{"formula": "quartz (silicon dioxide)", "sg": "P3221", "case": "complex of Mg incorporated on the Si sublattice and a Li interstitial defect, net spin moment: 1 μB for charge +2, 2 μB for charge +1, metastable defect configuration for charge +1", "xc": "HISS", "remark": "it has rearranged away from the named sites; the same atoms are lower as another defect; a lower electronic state was found; one vibration describes it poorly; such values missed their lab check", "Huang–Rhys factor S for relaxation in charge state +2 from the geometry of charge state +1": 28, "1D effective phonon energy ħΩ, charge +2, +2/+1 CCD [meV]": 66, "Huang–Rhys factor S for relaxation in charge state +1 from the geometry of charge state +2": 330, "1D effective phonon energy ħΩ, charge +1, +2/+1 CCD [meV]": 16, "emission linewidth at 0 K for electron capture by the +2 charge state [eV]": 1.11}
{"formula": "alpha-aluminium oxide", "case": "complex of Zn incorporated on the Al sublattice and a H interstitial defect, net spin moment: 0 μB for charge 0, 1 μB for charge -1, metastable defect configuration for charge 0", "xc": "DD-r²SCAN", "remark": "one charge is never the lowest (negative U); one vibration describes it poorly; from an extrapolated curve; such values missed their lab check", "Huang–Rhys factor S for relaxation in charge state -1 from the geometry of charge state 0": 69}
{"formula": "beta-silicon nitride", "case": "complex of a H interstitial defect and a H interstitial defect, μ_tot(q = +2) = 0 μB, μ_tot(q = +1) = 1 μB", "xc": "r2SCAN", "remark": "one charge is never the lowest (negative U); the pair isn't bound at some charges; one vibration describes it poorly; from an extrapolated curve; such values missed their lab check", "Huang–Rhys factor S for relaxation in charge state +1 from the geometry of charge state +2": 27}
{"formula": "monoclinic ZrO2", "sg": "P21/c", "case": "Mg on Zr's site, net spin 0 μB at charge 0 and 1 μB at charge -1", "xc": "DD-r²SCAN", "remark": "one charge is never the lowest (negative U); one vibration describes it poorly; from an extrapolated curve; such values missed their lab check", "Huang–Rhys factor S for relaxation in charge state 0 from the geometry of charge state -1": 32}